| Crystal | Symmetry | Theory | Occupation n_3p per K atom | Normalized first moment of the occupied K 3p projected density of states about the VBM [eV] | Occupation n_3p per Al atom | Normalized first moment of the occupied Al 3p projected density of states about the VBM [eV] | Occupation n_3p per Si atom | Normalized first moment of the occupied Si 3p projected density of states about the VBM [eV] |
|---|---|---|---|---|---|---|---|---|
| Al4KNa3O16Si4 | No. 173 | r²SCAN | 6.0 | -11.44 | 0.7 | -3.40 | 0.9 | -3.85 |